DFT results

Within r2SCAN+rVV10, a short-circuited SrNbO3/KNbO3/SrNbO3 (001) capacitor with a tetragonal P4mm film and NbO2-terminated electrodes (17 cation planes thick, ending in KO, cubic perovskite SrNbO3 strained to fit the film, started as one domain) (remark: not checked against measurements) is found to have a minimum principal strain of the electrode matched to the film (tensile positive) of -1.4 % and a max. principal electrode strain for lattice matching to the film (tensile > 0) of -1.4 %.
a wurtzite Al0.67Sc0.33N(0001) capacitor with short-circuited Pd(110) electrodes (8 cation layers thick, ordered alloy with minority cations in zigzag chains, fcc Pd strained to match the film, abrupt interfaces, single domain) was studied in r2SCAN+rVV10 (remark: not checked against measurements), where its minimum principal strain of the electrode matched to the film (tensile positive) equals -5.6 % and its max. principal electrode strain for lattice matching to the film (tensile > 0) equals 2.2 %.
Within r2SCAN+rVV10, a shorted ZnO thin-film capacitor (wurtzite structure, (0001) orientation) with WN(0001) electrodes terminated by tungsten (8 cation planes thick, NiAs-type WN strained to fit the film, single domain) (remark: not checked against measurements) is found to have a minimum principal strain of the electrode matched to the film (tensile positive) of -1.1 % and a max. principal electrode strain for lattice matching to the film (tensile > 0) of -1.1 %.